DFT results

Ga1 N1 [No. 186], ordered alloy with Sc substituting for 1 of 6 Ga atoms, wurtzite-type, uncharged Ga5ScN6 cell in space group P31m, under pure shear stress along [-12-10] on (10-10), remaining stresses relaxed / r2SCAN / separation of the gallium–nitrogen neighbours most extended by the load when sheared to 0% strain: 1.982 Å / separation of the gallium–nitrogen neighbours most extended by the load when sheared to 1.4% strain: 1.986 Å / separation of the gallium–nitrogen neighbours most extended by the load when sheared to 3.5% strain: 1.993 Å / separation of the gallium–nitrogen neighbours most extended by the load when sheared to 7% strain: 2.004 Å / separation of the gallium–nitrogen neighbours most extended by the load when sheared to 10.5% strain: 2.016 Å / separation of the gallium–nitrogen neighbours most extended by the load when sheared to 14% strain: 2.028 Å